DFT results

- (110)-oriented Cu₂Ga₂Se₃S surface (space group C2), Se termination above Ga, from the bulk band edges: DFT (r2SCAN) ionization energy 5.2 eV
- ZnSnAsP (space group I2₁2₁2₁), vacancy on the P sublattice, in the growth that favours it most: r²SCAN with HSE06 band edges (remark: further charges may be stable) E_form at the VBM (q = 0) 1.35 eV, E_form at the VBM (q = -1) 2.05 eV